Computed values

With revPBE, we obtain for body-centered cubic Nb a DOS near E_F (about ±0.2 eV) of 1.539 states/eV per atom and an avg. Fermi velocity v_F of 5.543 10⁵ m/s.
With DFT (PBE), we obtain for Ba2TiNbO6 in P4/mmm (-1% biaxial strain in the (001) plane) a DOS near E_F (about ±0.2 eV) of 0.208 states/eV per atom, an E(ε) − E(0) of 3.131 meV atom⁻¹ and a mean biaxial stress (tension positive) of -3.573 GPa.
With r2SCAN meta-GGA, we obtain for MoIrGe2 in No. 4 (-0.8% isotropic strain within the (001) plane) a DOS near E_F (about ±0.2 eV) of 0.585 states/eV per atom.
Calculations on TaNbAsP in No. 44 (-3% isotropic strain within the (001) plane) with DFT (PBEsol) yield a DOS near E_F (about ±0.2 eV) of 0.150 states/eV per atom and an avg. Fermi velocity v_F of 3.820 10⁵ m/s.